## Li₂Sr₃ in P4₂/mnm, no. 136, DFT-r2SCAN optimised crystal structure
r²SCAN + Boltzmann transport with a constant mean free path results
remark: not checked against measurements; the structure isn't fully relaxed
orbital magnetoresistance with the field perpendicular to the current (three-axis average, field × mean free path = 100 T nm): 9.3 %
orbital magnetoresistance with the field perpendicular to the current (three-axis average, field × mean free path = 1000 T nm): 150 %
ordinary (orbital) longitudinal magnetoresistance averaged over three axes at a field–mean-free-path product of 100 T nm: 5.7 %
ordinary (orbital) longitudinal magnetoresistance averaged over three axes at a field–mean-free-path product of 1000 T nm: 51 %

## CaNi12B6 in R-3m, r2SCAN structure
r²SCAN + Boltzmann transport with a constant mean free path results
remark: not checked against measurements
orbital magnetoresistance with the field perpendicular to the current (three-axis average, field × mean free path = 100 T nm): 2.4 %
orbital magnetoresistance with the field perpendicular to the current (three-axis average, field × mean free path = 1000 T nm): 48 %
ordinary (orbital) longitudinal magnetoresistance averaged over three axes at a field–mean-free-path product of 100 T nm: 1.2 %
ordinary (orbital) longitudinal magnetoresistance averaged over three axes at a field–mean-free-path product of 1000 T nm: 23 %

## AlSb₃Zr₅ in P6₃/mcm, no. 193, DFT-r2SCAN optimised crystal structure
r²SCAN+SOC + Boltzmann transport with a constant mean free path results
remark: not checked against measurements
orbital magnetoresistance with the field perpendicular to the current (three-axis average, field × mean free path = 100 T nm): 4.7 %
orbital magnetoresistance with the field perpendicular to the current (three-axis average, field × mean free path = 1000 T nm): 110 %
ordinary (orbital) longitudinal magnetoresistance averaged over three axes at a field–mean-free-path product of 100 T nm: 2.1 %
ordinary (orbital) longitudinal magnetoresistance averaged over three axes at a field–mean-free-path product of 1000 T nm: 21 %

## TaCoSi in Pnma, r2SCAN structure, axes b < a < c
LAK + Boltzmann transport with a constant mean free path results
remark: not checked against measurements
orbital magnetoresistance with the field perpendicular to the current (three-axis average, field × mean free path = 100 T nm): 2.0 %
orbital magnetoresistance with the field perpendicular to the current (three-axis average, field × mean free path = 1000 T nm): 65 %
ordinary (orbital) longitudinal magnetoresistance averaged over three axes at a field–mean-free-path product of 100 T nm: 0.72 %
ordinary (orbital) longitudinal magnetoresistance averaged over three axes at a field–mean-free-path product of 1000 T nm: 18 %